First-principles data

crystal  space group  system  method  remark  result
In4S5Br  -  freestanding sheet, intermediate pair  HSE  doubtful  ionization potential 4.5 eV
LaCoC  P21/c  (010) surface, 9.4 Å film  GGA-PBEsol  -  work function 2.6 eV
orthorhombic Rh2InP  No. 59  -  PET-OMAD-S (machine-learned potential)  -  V/N 16 Å^3/atom
tetragonal W2Mo  No. 139  (110) facet, d_slab = 11.1 Å  HSE  doubtful: it includes the strain energy of another functional's geometry  surface energy per unit area 3.6 J/m^2
Ru3Ga2Al  Cmmm  (010) surface, 6.3 Å film  LDA  -  computed energy gap 0.0 eV
tetragonal TaW4Mo5  No. 123  -  EAM (force field)  -  isotropic shear modulus μ (Hill approximation) 126.7 GPa; VRH-averaged elastic modulus E 330.3 GPa; elastic stiffness c11 452.5 GPa; elastic stiffness c12 194.6 GPa; elastic stiffness c13 194.6 GPa; elastic stiffness c33 448.2 GPa
MoPd2  Cmcm  -  SOGGA  -  N(E) within ~0.2 eV of EF 0.566 states/eV per atom
orthorhombic GaB4As5  No. 44  (100) facet, d_slab = 3.5 Å  HISS  -  computed energy gap 2.4 eV
monoclinic Sc2TaB2  No. 15  -  r²SCAN  -  V/N 16 Å^3/atom
orthorhombic CaCuP2  No. 63  (100) facet, d_slab = 10.2 Å  LDA  -  work function 3.9 eV
Cd2Zn3S2Se3  Imm2  (100) surface, 6.0 Å film  BEEF-vdW  -  ionization potential 5.8 eV
rhombohedral ZrTi4N2  No. 166  Fe_Ti (site 2 of 2), 1 of 16 replaced  r²SCAN  -  N(E) within ~0.4 eV of EF 0.770 states/eV per atom; near-EF spin polarization 3.31 %; total magnetization of the cell 0.849 Bohr magnetons; maximum local spin moment 2.912 Bohr magnetons
tetragonal La4Ag3Cu  No. 123  -  GAM  -  V/N 29 Å^3/atom
orthorhombic iron dititanate  No. 63  (001) facet, d_slab = 15.0 Å  HISS  -  ionization potential 5.8 eV
monoclinic silver sulfite  No. 14  (001) facet, d_slab = 14.1 Å  WC  doubtful: it includes the strain energy of another functional's geometry  surface energy per unit area 0.3 J/m^2
rhombohedral BaRh2Zn  No. 166  -  TM  doubtful: it includes the strain energy of another functional's geometry  formation enthalpy -0.2 eV atom⁻¹